Simulation summary

- GaAl3As2PSb (Pm), (001) in-plane biaxial strain of -1%: DFT-r2SCAN volume 23.4 Å³/atom
- RbSeO4 (P-1), at the lattice parameters of KSeO4: DFT-HSE06 (remark: without LO-TO splitting) top optical phonon 1002 cm-1
- BaIrSiO6 (P312): mBEEF density of states within about 0.2 eV of the Fermi level 0.343 states/eV per atom, spin polarisation near the Fermi level 40.51 %, largest spin moment on one atom 1.332 μB
- CaSr3S4 (Cmmm): DFT-r2SCAN volume 26.5 Å³/atom